Calculated properties

DFT-r2SCAN predicts that a (100) slab of α-RbAlF₄ [P4/mbm, No. 127] (10.4 Å thick film) has an E_vac − E_VBM of 7.84 eV. optB88-vdW gives the (110) surface of GaTaO4 [I41/amd] (4.5 Å film) an E_vac − E_VBM of 8.16 eV. rev-vdW-DF2 predicts that an atomically thin sheet of ordered Mo₀.₅W₀.₅Se₂ [C2/m, No. 12] (2-layer) has an E_vac − E_VBM of 5.03 eV. RPBE gives the (11-20) surface of TiSiC2 [P3m1] (4.9 Å film) an E_vac − E_VBM of 4.11 eV. DFT-PBE predicts that a (100) slab of CdSb₂ [Pna2₁, No. 33] (5.7 Å thick film) has an E_vac − E_VBM of 4.57 eV. DFT (LDA) gives an atomically thin sheet of SbVC₂ [R3m, No. 160] (1-layer-thick film) (remark: doubtful) an E_vac − E_VBM of 6.19 eV. DFT-PBEsol gives a (112̄0) slab of ordered Mg₀.₅Zn₀.₅O [R3̄m, No. 166] (6.0 Å thick film) an E_vac − E_VBM of 4.91 eV. DFT-PBEsol gives the (100) surface of SrCaTi2O6 [I-42m] (8.1 Å film) an E_vac − E_VBM of 6.20 eV. r2SCAN+D3(BJ) predicts that an atomically thin sheet of ordered GaTe₀.₅Se₀.₅ [R3m, No. 160] (2-layer) (remark: doubtful) has an E_vac − E_VBM of 5.01 eV. HSEsol predicts that an atomically thin sheet of AsP [C2, No. 5] (2-layer) has an E_vac − E_VBM of 4.77 eV. PBEsol+D3(BJ) gives a (101̄0) slab of AlN (5.4 Å thick film) an E_vac − E_VBM of 5.76 eV. As measured, AlN (P63mc) has an ionisation energy of 9.5 eV (air-exposed epitaxial film, unchanged after sputter and anneal, synchrotron ARUPS). DFT-PBEsol predicts that a (010) slab of Ta₂O₅ [Cmmm, No. 65] (13.1 Å thick film) has an E_vac − E_VBM of 5.66 eV. DFT-PBEsol gives a (110) slab of zinc-blende CdS [F4̄3m, No. 216] (6.2 Å thick film) an E_vac − E_VBM of 5.87 eV. In experiments on CdS (phase not stated), the ionisation energy is 6.7 eV (single crystal, (110) face, 1x1 surface). HSE06@PBE gives the (001) surface of LuTaO4 [P2/c] (7.9 Å film) an E_vac − E_VBM of 7.59 eV. DFT-PBE gives a (112̄0) slab of SnGeSeTe [R3m, No. 160] (8.5 Å thick film) an E_vac − E_VBM of 4.77 eV. DFT-HSE06 predicts that a (112̄0) slab of NaBiS₂ [R3̄m, No. 166] (8.1 Å thick film) has an E_vac − E_VBM of 5.34 eV. HSE06@PBE gives a (101̄0) slab of wurtzite MgTe [P6₃mc, No. 186] (4.0 Å thick film) an E_vac − E_VBM of 6.30 eV. PBEsol+D3(BJ) gives a sheet of In2SeS [P3m1] (1 layer) (remark: doubtful) an E_vac − E_VBM of 6.31 eV. RPBE predicts that the (11-20) surface of CuPt-ordered In2SbAs [R3m] (9.1 Å film) has an E_vac − E_VBM of 4.57 eV. DFT-PBE gives a neutral Hf-on-Ti antisite defect (Hf_Ti) in a sheet of ordered Hf₀.₅Ti₀.₅S₂ (36 atoms per supercell) an E_vac − E_VBM of 6.13 eV. DFT-PBEsol predicts that an atomically thin sheet of ordered Mo₀.₅W₀.₅S₂ has an E_vac − E_VBM of 5.86 eV. revPBE+D3(BJ) gives the (001) surface of CsSrBr3 [Pnma] (8.1 Å film) an E_vac − E_VBM of 6.26 eV. DFT-PBEsol gives an atomically thin sheet of ordered TlCl₀.₅I₀.₅ [Amm2, No. 38] (2-layer) (remark: doubtful) an E_vac − E_VBM of 4.84 eV. DFT-r2SCAN gives an atomically thin sheet of InSbTe₃ (remark: doubtful) an E_vac − E_VBM of 4.92 eV.